Calculated properties

Al$_{2}$B$_{4}$N$_{5}$P (space group Cm) | rev-vdW-DF2 | cell volume per atom 11.7 A^3/atom